Simulation summary

CAM-B3LYP run on Cu2InBS4 (I-4) (remark: doubtful: it includes the strain energy of another functional's geometry) finished: mixing enthalpy with respect to I4̄2d CuInS₂ and I4̄2d CuBS₂ = 21.47 meV atom⁻¹